{"formula": "T-phase (P4mm) PbZr0.5Ti0.5O3 (001) layer between two grounded Ni (001) contacts", "case": "16 cation planes thick, ending in (Zr,Ti)O2 below and PbO above, ordered alloy, fcc Ni strained to fit the film, single domain, polarized away from the top interface", "xc": "r²SCAN+rVV10", "remark": "not checked against measurements; an interface reacted; carriers spilled into the film in r2SCAN+rVV10, so barriers and fields reflect a pinned band edge, not the interface", "zero-field P⊥ of the film-center structure [μC/cm2]": 74.2, "mid-film electric displacement [μC/cm2]": 72.0}
{"formula": "ferroelectric Pca2_1 ZrO2(001) film sandwiched between Ti-terminated TiN(111) electrodes under short-circuit conditions", "case": "8 cation planes thick, rock-salt TiN strained to fit the film, abrupt single-domain model, polarization counted from cubic fluorite, with 1/2 O removed and 1/2 N added for each outermost cation at its top interface, polarized toward the top interface", "xc": "r²SCAN+rVV10", "remark": "not checked against measurements; a band edge is near the Fermi level in r2SCAN+rVV10, so carriers may spill into the film", "zero-field out-of-plane polarisation of the structure at the film centre, referenced to the cubic fluorite phase [μC/cm2]": 45.2, "mid-film electric displacement [μC/cm2]": 43.4}
{"formula": "polar Pca2_1 Hf0.5Zr0.5O2(001) slab between the (110) faces of two molybdenum electrodes shorted together", "case": "8-cation-plane ordered-alloy film, bcc Mo electrodes strained to the film's in-plane lattice, abrupt monodomain model, P referenced to cubic fluorite, top electrode's interfacial plane replaced by Nb, polarization directed toward the top interface", "xc": "r²SCAN+rVV10", "remark": "not checked against measurements", "zero-field out-of-plane polarisation of the structure at the film centre, referenced to the cubic fluorite phase [μC/cm2]": 50.8, "mid-film electric displacement [μC/cm2]": 49.8, "out-of-plane strain εzz in the middle of the film (vs. bulk at the same in-plane lattice constants) [%]": -0.1, "mean bulk cation–anion polar displacement along the out-of-plane direction [Å]": 0.29}
{"formula": "a shorted capacitor of polar (Pca21) Hf0.5Zr0.5O2 (001) between Nb(001) electrodes", "case": "8 cation planes thick, ordered alloy, bcc Nb strained to fit the film, abrupt single-domain model, polarization counted from cubic fluorite", "xc": "r²SCAN+rVV10", "remark": "not checked against measurements", "zero-field out-of-plane polarisation of the structure at the film centre, referenced to the cubic fluorite phase [μC/cm2]": 51.3, "mid-film electric displacement [μC/cm2]": 50.4, "out-of-plane strain εzz in the middle of the film (vs. bulk at the same in-plane lattice constants) [%]": 0.0, "mean bulk cation–anion polar displacement along the out-of-plane direction [Å]": 0.29}